Relaxed structures from a DFT study of interstitial Be at the 90° Shockley partial in Si (Fd-3m)

They can include metastable forms and reference structures, such as a clean host or a free molecule. Learned potentials proposed many of the starting structures, and made any amorphous part.

The defect in the dipole's cell (BeSi576, charge +1, net moment 1 μB), relaxed in r2SCAN:
577
Lattice="18.8433 -18.9121 -0.0004 21.0148 18.9121 -0.0003 0 0 15.3992" pbc="T T T"
Si 16.508 -15.386 0.043
Si 16.427 -13.021 0.023
Si 23.081 -12.993 0.043
Si 18.648 -12.224 0.025
Si 25.253 -12.158 0.042
Si 11.922 -9.865 0.019
Si 25.223 -9.825 0.001
Si 7.477 -6.655 0.044
Si 9.707 -5.79 0.041
Si 35.487 0.334 0.011
Si 35.293 2.708 0.032
Si 32.927 6.642 0.029
Si 26.25 9.063 0.008
Si 21.788 9.842 0
Si 28.49 9.86 0.032
Si 15.169 12.167 0.034
Si 21.762 12.201 0.027
Si 17.35 12.972 0.027
Si 23.976 12.993 0.038
Si 21.008 -16.155 0.08
Si 9.7 -3.374 0.062
Si 31.764 -2.851 0.127
Si 5.075 -2.75 0.093
Si 37.835 -0.421 0.059
Si 8.646 2.898 0.128
Si 30.634 3.423 0.106
Si 4.34 3.567 0.091
Si 30.68 5.824 0.062
Si 17.269 15.317 0.074
Si 23.881 15.352 0.069
Si 19.43 16.152 0.053
Si 4.75 -0.395 0.241
Si 2.497 0.402 0.156
Si 9.095 0.62 0.525
Si 31.167 -0.605 0.568
Si 11.361 0.628 1.427
Si 28.966 -0.642 1.577
Si 15.739 -0.4 1.711
Si 13.148 -3.478 1.827
Si 15.447 -2.746 1.833
Si 22.355 -0.391 1.835
Si 17.999 0.389 1.79
Si 24.588 0.417 1.836
Si 18.276 2.738 1.837
Si 11.772 2.911 1.79
Si 13.986 3.595 1.815
Si 15.308 -12.22 1.946
Si 21.936 -9.856 1.923
Si 15.288 -9.848 1.92
Si 28.517 -9.796 1.883
Si 17.52 -9.064 1.916
Si 10.812 -9.032 1.949
Si 24.132 -9.049 1.922
Si 30.734 -6.788 1.887
Si 17.553 -6.701 1.882
Si 24.149 -6.709 1.892
Si 13.085 -5.86 1.878
Si 19.786 -5.909 1.884
Si 26.353 -5.944 1.879
Si 19.89 -3.55 1.855
Si 26.4 -3.612 1.86
Si 28.607 -2.931 1.854
Si 22.123 -2.744 1.861
Si 24.931 2.76 1.881
Si 20.512 3.542 1.86
Si 27.219 3.519 1.909
Si 14.048 5.935 1.856
Si 20.626 5.9 1.885
Si 27.313 5.889 1.921
Si 16.254 6.699 1.874
Si 22.857 6.696 1.9
Si 9.683 6.8 1.871
Si 16.28 9.043 1.908
Si 22.898 9.058 1.923
Si 11.901 9.808 1.883
Si 18.48 9.836 1.916
Si 25.128 9.847 1.938
Si 18.451 12.187 1.945
Si 20.643 12.997 1.949
Si 17.671 -16.157 1.971
Si 19.874 -15.361 1.987
Si 13.082 -13.028 1.954
Si 19.773 -13.006 1.955
Si 21.972 -12.209 1.958
Si 10.828 -6.626 1.953
Si 32.911 -5.98 1.96
Si 6.322 -5.887 1.974
Si 32.859 -3.647 2.021
Si 6.253 -3.515 2.005
Si 34.99 -2.772 1.987
Si 8.473 -2.65 2.021
Si 1.381 -0.408 2.036
Si 38.962 0.391 1.982
Si 31.931 2.676 2.017
Si 5.44 2.768 2.025
Si 34.162 3.511 1.971
Si 7.566 3.662 2.039
Si 7.506 5.993 1.973
Si 29.573 6.649 1.978
Si 29.601 9.046 1.964
Si 25.112 12.216 1.96
Si 20.545 15.354 1.978
Si 22.739 16.149 1.992
Si 34.57 -0.432 2.066
Si 5.819 0.423 2.186
Si 8.095 -0.312 2.382
Si 32.299 0.34 2.354
Si 12.372 -0.306 3.424
Si 28.036 0.312 3.574
Si 14.663 0.403 3.608
Si 12.027 -2.649 3.743
Si 19.067 -0.405 3.732
Si 25.741 -0.401 3.691
Si 14.988 2.748 3.734
Si 10.77 3.76 3.741
Si 18.636 -9.846 3.846
Si 14.168 -9.053 3.842
Si 20.85 -9.053 3.845
Si 27.419 -9.051 3.812
Si 14.197 -6.672 3.808
Si 20.881 -6.695 3.814
Si 27.422 -6.731 3.805
Si 29.642 -6.052 3.805
Si 16.451 -5.907 3.803
Si 23.095 -5.892 3.814
Si 29.648 -3.748 3.79
Si 16.548 -3.545 3.765
Si 23.194 -3.536 3.789
Si 18.808 -2.757 3.777
Si 25.415 -2.745 3.779
Si 21.317 0.403 3.767
Si 28.384 2.663 3.792
Si 21.592 2.754 3.789
Si 17.21 3.534 3.762
Si 23.849 3.55 3.81
Si 17.318 5.89 3.795
Si 23.96 5.912 3.828
Si 10.776 6.066 3.784
Si 12.994 6.743 3.787
Si 19.533 6.689 3.81
Si 26.211 6.686 3.849
Si 19.574 9.045 3.836
Si 12.998 9.064 3.81
Si 15.197 9.831 3.836
Si 21.785 9.846 3.847
Si 21 -16.155 3.919
Si 16.556 -15.351 3.9
Si 16.455 -12.992 3.875
Si 23.078 -12.995 3.889
Si 18.67 -12.205 3.877
Si 25.251 -12.16 3.891
Si 11.929 -9.852 3.872
Si 25.222 -9.827 3.851
Si 7.477 -6.651 3.897
Si 9.709 -5.791 3.89
Si 9.7 -3.374 3.911
Si 5.075 -2.747 3.936
Si 37.967 -0.4 3.944
Si 35.72 0.407 3.926
Si 35.359 2.76 3.899
Si 30.718 3.388 3.921
Si 4.334 3.565 3.935
Si 30.712 5.804 3.899
Si 32.947 6.661 3.88
Si 26.251 9.064 3.865
Si 28.49 9.865 3.887
Si 15.173 12.166 3.874
Si 21.761 12.206 3.869
Si 17.35 12.987 3.867
Si 23.974 12.999 3.883
Si 17.261 15.338 3.896
Si 23.882 15.358 3.912
Si 19.434 16.154 3.906
Si 31.781 -2.882 3.962
Si 2.475 0.4 3.97
Si 8.645 2.899 3.978
Si 4.736 -0.392 4.07
Si 31.35 -0.605 4.391
Si 9.097 0.622 4.373
Si 11.359 0.629 5.277
Si 29.116 -0.606 5.413
Si 15.734 -0.4 5.561
Si 17.991 0.391 5.641
Si 11.77 2.912 5.641
Si 28.519 -9.794 5.734
Si 30.737 -6.777 5.742
Si 17.56 -6.693 5.733
Si 24.167 -6.692 5.742
Si 13.085 -5.857 5.728
Si 19.793 -5.902 5.735
Si 26.373 -5.92 5.728
Si 26.439 -3.581 5.707
Si 13.148 -3.477 5.678
Si 19.9 -3.544 5.705
Si 28.656 -2.888 5.696
Si 15.446 -2.746 5.683
Si 22.137 -2.739 5.711
Si 22.437 -0.392 5.673
Si 24.717 0.394 5.659
Si 18.271 2.74 5.687
Si 24.973 2.745 5.719
Si 20.506 3.544 5.708
Si 27.276 3.474 5.732
Si 13.983 3.598 5.667
Si 14.046 5.938 5.708
Si 20.623 5.9 5.732
Si 16.254 6.697 5.723
Si 22.852 6.701 5.748
Si 9.683 6.801 5.722
Si 11.901 9.817 5.737
Si 17.704 -16.141 5.83
Si 19.899 -15.347 5.842
Si 13.101 -13.006 5.807
Si 19.789 -12.992 5.808
Si 15.327 -12.205 5.798
Si 21.986 -12.197 5.81
Si 15.297 -9.836 5.771
Si 21.948 -9.843 5.774
Si 17.529 -9.055 5.767
Si 10.815 -9.027 5.8
Si 24.144 -9.036 5.772
Si 10.828 -6.622 5.804
Si 32.925 -5.991 5.808
Si 6.32 -5.879 5.822
Si 35.018 -2.776 5.828
Si 34.2 3.538 5.824
Si 27.337 5.859 5.761
Si 7.504 5.994 5.823
Si 29.594 6.632 5.814
Si 16.283 9.039 5.754
Si 29.609 9.038 5.809
Si 22.896 9.063 5.77
Si 18.481 9.839 5.761
Si 25.125 9.855 5.785
Si 18.456 12.191 5.782
Si 25.11 12.223 5.806
Si 20.651 12.994 5.797
Si 20.559 15.349 5.82
Si 22.751 16.15 5.841
Si 32.883 -3.66 5.853
Si 6.252 -3.509 5.852
Si 8.472 -2.649 5.869
Si 1.445 -0.401 5.899
Si 34.732 -0.419 5.89
Si 39.066 0.415 5.851
Si 31.985 2.675 5.862
Si 5.434 2.769 5.873
Si 7.562 3.662 5.888
Si 5.809 0.422 6.024
Si 8.088 -0.311 6.224
Si 32.505 0.356 6.153
Si 12.367 -0.306 7.275
Si 28.187 0.298 7.47
Si 14.658 0.403 7.457
Si 16.551 -3.542 7.614
Si 23.211 -3.528 7.637
Si 18.812 -2.754 7.624
Si 25.438 -2.737 7.629
Si 12.024 -2.649 7.593
Si 19.083 -0.404 7.566
Si 25.834 -0.401 7.564
Si 21.342 0.402 7.588
Si 14.988 2.747 7.583
Si 21.599 2.754 7.626
Si 17.208 3.536 7.613
Si 23.858 3.546 7.636
Si 10.767 3.761 7.591
Si 17.317 5.892 7.647
Si 10.774 6.067 7.636
Si 12.992 6.748 7.639
Si 16.467 -12.981 7.728
Si 23.085 -12.987 7.743
Si 18.68 -12.197 7.729
Si 25.257 -12.152 7.743
Si 11.933 -9.846 7.723
Si 18.643 -9.838 7.697
Si 25.229 -9.817 7.702
Si 14.172 -9.048 7.693
Si 20.858 -9.047 7.696
Si 27.427 -9.036 7.662
Si 14.199 -6.668 7.658
Si 20.889 -6.688 7.664
Si 27.434 -6.713 7.657
Si 7.474 -6.648 7.741
Si 29.653 -6.018 7.661
Si 16.453 -5.904 7.653
Si 23.105 -5.884 7.664
Si 9.707 -5.788 7.74
Si 29.659 -3.703 7.655
Si 35.834 0.428 7.746
Si 28.419 2.661 7.655
Si 30.727 5.806 7.744
Si 23.962 5.909 7.665
Si 19.534 6.687 7.656
Si 26.214 6.683 7.676
Si 32.958 6.669 7.731
Si 19.576 9.041 7.679
Si 12.997 9.072 7.664
Si 26.251 9.062 7.703
Si 15.203 9.821 7.685
Si 21.787 9.845 7.696
Si 28.488 9.868 7.725
Si 15.189 12.151 7.716
Si 21.766 12.203 7.719
Si 17.365 12.975 7.712
Si 23.977 12.998 7.734
Si 17.291 15.325 7.729
Si 19.459 16.151 7.75
Si 21.01 -16.149 7.778
Si 16.578 -15.339 7.756
Si 9.697 -3.372 7.762
Si 31.821 -2.89 7.798
Si 5.08 -2.746 7.789
Si 38.05 -0.397 7.786
Si 2.516 0.409 7.834
Si 35.385 2.771 7.75
Si 8.641 2.9 7.827
Si 30.745 3.386 7.758
Si 4.343 3.572 7.791
Si 23.887 15.356 7.763
Si 4.761 -0.39 7.929
Si 31.509 -0.574 8.127
Si 9.084 0.621 8.223
Si 11.352 0.627 9.127
Si 15.738 -0.4 9.404
Si 13.147 -3.477 9.527
Si 15.446 -2.746 9.53
Si 29.056 -0.616 9.473
Si 22.427 -0.39 9.507
Si 17.998 0.391 9.476
Si 24.698 0.401 9.482
Si 18.277 2.74 9.533
Si 11.768 2.909 9.49
Si 13.982 3.594 9.514
Si 15.299 -9.834 9.623
Si 21.946 -9.845 9.627
Si 28.521 -9.786 9.586
Si 17.53 -9.054 9.618
Si 10.812 -9.027 9.649
Si 24.142 -9.038 9.624
Si 30.738 -6.755 9.598
Si 17.561 -6.692 9.583
Si 24.161 -6.698 9.596
Si 32.941 -6.015 9.65
Si 13.084 -5.858 9.579
Si 19.795 -5.901 9.584
Si 26.367 -5.93 9.584
Si 26.411 -3.6 9.569
Si 19.903 -3.543 9.553
Si 28.619 -2.902 9.572
Si 22.142 -2.737 9.557
Si 24.958 2.751 9.555
Si 20.512 3.544 9.551
Si 27.247 3.498 9.555
Si 14.047 5.933 9.555
Si 20.626 5.902 9.58
Si 27.325 5.875 9.595
Si 16.253 6.698 9.577
Si 22.857 6.697 9.592
Si 29.578 6.651 9.64
Si 9.685 6.808 9.573
Si 16.283 9.042 9.61
Si 29.602 9.049 9.647
Si 22.898 9.059 9.618
Si 11.9 9.832 9.591
Si 18.487 9.825 9.607
Si 25.128 9.848 9.631
Si 18.468 12.171 9.625
Si 20.657 12.988 9.647
Si 17.702 -16.144 9.692
Si 19.897 -15.347 9.7
Si 13.107 -13 9.659
Si 19.788 -12.993 9.662
Si 15.331 -12.202 9.651
Si 21.985 -12.198 9.663
Si 10.827 -6.622 9.654
Si 6.321 -5.884 9.673
Si 32.931 -3.691 9.678
Si 6.25 -3.512 9.706
Si 35.057 -2.798 9.66
Si 8.47 -2.649 9.722
Si 34.873 -0.431 9.674
Si 39.104 0.418 9.707
Si 31.99 2.719 9.72
Si 5.438 2.771 9.728
Si 34.218 3.545 9.68
Si 7.566 3.666 9.741
Si 7.507 5.999 9.675
Si 25.11 12.218 9.657
Si 20.568 15.342 9.671
Si 22.758 16.149 9.692
Si 1.471 -0.399 9.752
Si 5.809 0.424 9.891
Si 32.705 0.451 9.98
Si 8.087 -0.311 10.084
Be 31.052 -0.999 10.361
Si 12.37 -0.306 11.122
Si 14.663 0.402 11.303
Si 12.025 -2.649 11.443
Si 19.072 -0.405 11.408
Si 25.703 -0.393 11.434
Si 21.324 0.403 11.423
Si 27.975 0.35 11.366
Si 14.99 2.746 11.431
Si 10.77 3.759 11.441
Si 18.634 -9.848 11.549
Si 14.163 -9.057 11.543
Si 20.85 -9.053 11.547
Si 27.437 -9.02 11.515
Si 14.195 -6.675 11.508
Si 20.881 -6.695 11.515
Si 27.45 -6.689 11.513
Si 29.673 -5.974 11.525
Si 16.448 -5.909 11.502
Si 23.095 -5.889 11.516
Si 29.672 -3.637 11.531
Si 16.547 -3.545 11.462
Si 23.196 -3.534 11.493
Si 18.807 -2.757 11.47
Si 25.417 -2.74 11.491
Si 28.337 2.695 11.485
Si 21.596 2.754 11.474
Si 17.213 3.534 11.46
Si 23.855 3.547 11.484
Si 17.32 5.89 11.496
Si 23.962 5.909 11.514
Si 10.777 6.065 11.483
Si 12.995 6.741 11.484
Si 19.536 6.689 11.508
Si 26.214 6.68 11.527
Si 19.575 9.045 11.536
Si 13.001 9.062 11.506
Si 15.2 9.829 11.542
Si 21.788 9.842 11.547
Si 21.011 -16.151 11.633
Si 16.552 -15.358 11.617
Si 16.451 -12.999 11.583
Si 23.087 -12.985 11.594
Si 18.668 -12.208 11.583
Si 25.261 -12.145 11.594
Si 11.925 -9.856 11.573
Si 25.237 -9.806 11.553
Si 7.475 -6.653 11.593
Si 9.706 -5.789 11.591
Si 9.698 -3.373 11.612
Si 31.891 -2.879 11.615
Si 5.076 -2.748 11.644
Si 38.087 -0.407 11.632
Si 35.884 0.396 11.59
Si 35.357 2.727 11.617
Si 30.654 3.428 11.576
Si 4.343 3.573 11.643
Si 30.691 5.83 11.567
Si 32.934 6.655 11.576
Si 26.251 9.06 11.554
Si 28.489 9.861 11.577
Si 15.182 12.164 11.585
Si 21.764 12.201 11.574
Si 17.375 12.943 11.552
Si 23.976 12.995 11.587
Si 17.309 15.277 11.563
Si 23.883 15.355 11.619
Si 19.465 16.14 11.599
Si 2.491 0.403 11.712
Si 8.644 2.898 11.678
Si 4.746 -0.392 11.793
Si 9.092 0.62 12.076
Si 32.489 -0.591 12.199
Si 11.359 0.628 12.977
Si 34.688 -0.592 13.32
Si 15.739 -0.4 13.254
Si 17.999 0.39 13.327
Si 24.603 0.41 13.348
Si 11.772 2.91 13.339
Si 28.519 -9.796 13.433
Si 30.734 -6.789 13.44
Si 17.544 -6.713 13.432
Si 24.172 -6.68 13.443
Si 13.083 -5.859 13.428
Si 19.777 -5.916 13.433
Si 26.381 -5.894 13.434
Si 19.883 -3.555 13.402
Si 13.148 -3.477 13.376
Si 26.462 -3.547 13.419
Si 15.447 -2.746 13.38
Si 22.116 -2.746 13.408
Si 22.362 -0.393 13.361
Si 28.889 -0.43 13.355
Si 18.277 2.739 13.383
Si 24.938 2.754 13.416
Si 20.512 3.543 13.402
Si 27.232 3.502 13.431
Si 13.986 3.594 13.364
Si 14.049 5.933 13.404
Si 20.626 5.901 13.431
Si 16.256 6.697 13.426
Si 22.857 6.696 13.444
Si 9.684 6.8 13.42
Si 11.902 9.807 13.43
Si 17.694 -16.154 13.542
Si 19.891 -15.352 13.548
Si 19.785 -12.997 13.511
Si 15.27 -12.265 13.496
Si 21.983 -12.197 13.512
Si 15.267 -9.879 13.471
Si 21.949 -9.842 13.475
Si 17.504 -9.082 13.466
Si 10.809 -9.03 13.499
Si 24.147 -9.027 13.473
Si 10.826 -6.624 13.503
Si 32.911 -5.985 13.514
Si 6.321 -5.886 13.524
Si 35.079 -2.885 13.494
Si 28.678 -2.789 13.454
Si 34.059 3.393 13.517
Si 34.042 5.808 13.499
Si 27.317 5.877 13.457
Si 7.506 5.993 13.523
Si 29.577 6.636 13.507
Si 16.283 9.041 13.461
Si 29.602 9.038 13.504
Si 22.898 9.059 13.47
Si 18.482 9.836 13.466
Si 25.128 9.847 13.482
Si 18.456 12.187 13.496
Si 25.111 12.217 13.508
Si 20.651 12.988 13.503
Si 20.553 15.341 13.532
Si 32.895 -3.647 13.606
Si 6.251 -3.514 13.557
Si 8.471 -2.65 13.572
Si 1.424 -0.407 13.633
Si 39.03 0.4 13.605
Si 31.711 2.656 13.558
Si 5.439 2.768 13.577
Si 7.566 3.662 13.59
Si 22.745 16.146 13.55
Si 5.813 0.422 13.741
Si 31.075 0.359 13.79
Si 8.091 -0.312 13.933
Si 12.375 -0.306 14.973
Si 14.668 0.402 15.155
Si 27.799 0.367 15.247
Si 16.545 -3.547 15.313
Si 23.179 -3.546 15.335
Si 18.804 -2.759 15.324
Si 25.395 -2.751 15.335
Si 12.027 -2.649 15.292
Si 19.061 -0.406 15.268
Si 25.585 -0.398 15.297
Si 21.308 0.405 15.294
Si 14.992 2.747 15.282
Si 21.59 2.755 15.33
Si 17.214 3.533 15.312
Si 23.847 3.552 15.346
Si 10.771 3.759 15.29
Si 17.32 5.889 15.347
Si 10.776 6.064 15.333
Si 12.995 6.739 15.334
Si 18.623 -9.862 15.394
Si 14.159 -9.062 15.391
Si 20.84 -9.063 15.393
Si 27.419 -9.049 15.36
Si 14.193 -6.678 15.356
Si 20.871 -6.705 15.362
Si 27.42 -6.73 15.355
Si 29.638 -6.054 15.354
Si 16.446 -5.912 15.352
Si 23.085 -5.899 15.363
Si 29.649 -3.75 15.353
Si 28.302 2.692 15.387
Si 23.959 5.913 15.37
Si 19.537 6.687 15.36
Si 26.21 6.686 15.386
Si 19.575 9.044 15.388
Si 12.998 9.06 15.357
Si 15.195 9.831 15.387
